{"compound": "LaRhAgGa₂(100)", "space_group": "P4/nmm", "system": "6.5 Å thick layer", "method": "HSE", "work function φ [eV]": 3.6}